First-principles data

1. YAg7Ga5 (space group Imm2): DFT-r2SCAN average net Bader charge per Y atom 1.71 e, average net Bader charge per Ag atom -0.28 e, average net Bader charge per Ga atom 0.05 e